Calculated properties

| Compound | System | Functional | Remark | Result |
|---|---|---|---|---|
| the gas-phase reaction Ga(iPr-fmd) → Ga + iPr-fmd | iPr-fmd: N,N'-diisopropylformamidinato | PBE0-D3(BJ) | not checked against measurements | bond dissociation energy at 298 K (as an enthalpy) 344.3 kJ/mol; ΔrS(298 K, 1 bar) 134 J/(mol K) |
| gas-phase reaction AlF3(NH2Me) → AlF3 + MeNH2 | - | ωB97M-V//PBE0-D3(BJ) | this method missed its lab check | bond dissociation energy at 298 K (as an enthalpy) 179.3 kJ/mol; G(products) − G(reactants) at 298 K and 1 bar 135 kJ/mol; G(products) − G(reactants) at 500 K and 1 bar 103 kJ/mol; G(products) − G(reactants) at 700 K and 1 bar 73 kJ/mol |
| gas-phase reaction MoCl2(NH2)3 → MoCl(NH2)3 + Cl | - | ωB97M(2)//PBE0-D3(BJ) | a ground state's spin is unsure | bond dissociation energy at 298 K (as an enthalpy) 333.8 kJ/mol |
| gas-phase reaction AlMe(NH2)2 → Al(NH2)2 + Me | - | CCSD(T)//PBE0-D3(BJ) | not checked against measurements | bond dissociation energy at 298 K (as an enthalpy) 353.4 kJ/mol |
| gas-phase reaction LaCp3(NCMe) → LaCp3 + MeCN | NCMe: acetonitrile | PBE0-D3(BJ) | not checked against measurements | bond dissociation energy at 298 K (as an enthalpy) 63.0 kJ/mol; ΔrS(298 K, 1 bar) 131 J/(mol K) |
| gas-phase reaction Hf(NiPr2)(OMe)3 → Hf(OMe)3 + NiPr2 | - | CCSD(T)//PBE0-D3(BJ) | not checked against measurements | bond dissociation energy at 298 K (as an enthalpy) 381.2 kJ/mol |
| gas-phase reaction SiCl2(NH2Me) → SiCl2 + MeNH2 | - | ωB97M(2)//PBE0-D3(BJ) | not checked against measurements | bond dissociation energy at 298 K (as an enthalpy) 108.9 kJ/mol |
| gas-phase reaction TeHMe → TeMe + H | - | CCSD(T)//PBE0-D3(BJ) | spin-orbit coupling is treated only roughly | bond dissociation energy at 298 K (as an enthalpy) 268.5 kJ/mol |
| gas-phase reaction BCl(OH)2 → BCl(OH) + OH | - | CCSD(T)//PBE0-D3(BJ) | not checked against measurements | bond dissociation energy at 298 K (as an enthalpy) 611.9 kJ/mol |
| the gas-phase reaction Ti(NMe2)3(OAc) → Ti(NMe2)3 + OAc | - | r²SCAN-D4//PBE0-D3(BJ) | not checked against measurements | bond dissociation energy at 298 K (as an enthalpy) 465.5 kJ/mol |
| the gas-phase reaction Mo(EtCp)2H2 → Mo(EtCp)H2 + EtCp | - | r²SCAN-D4//PBE0-D3(BJ) | not checked against measurements; a ground state's spin is unsure | bond dissociation energy at 298 K (as an enthalpy) 462.1 kJ/mol |
| gas-phase reaction GeMe3(NSi2H6) → GeMe3 + NSi2H6 | NSi2H6: disilylamido | r²SCAN-D4//PBE0-D3(BJ) | not checked against measurements | bond dissociation energy at 298 K (as an enthalpy) 378.1 kJ/mol |
| the gas-phase reaction Nb(OMe)5 → Nb(OMe)4 + OMe | - | ωB97M(2)//PBE0-D3(BJ) | not checked against measurements | bond dissociation energy at 298 K (as an enthalpy) 385.4 kJ/mol |
| gas-phase reaction SiF3Cl → SiF3 + Cl | - | PBE0-D3(BJ) | - | bond dissociation energy at 298 K (as an enthalpy) 478.7 kJ/mol; ΔrS(298 K, 1 bar) 141 J/(mol K) |
| gas-phase reaction Sb(iBu)3 → Sb(iBu)2 + iBu | - | ωB97M(2)//PBE0-D3(BJ) | - | bond dissociation energy at 298 K (as an enthalpy) 246.7 kJ/mol |
| the gas-phase reaction SiI4 → SiI3 + I | - | r²SCAN-D4//PBE0-D3(BJ) | - | bond dissociation energy at 298 K (as an enthalpy) 251.2 kJ/mol |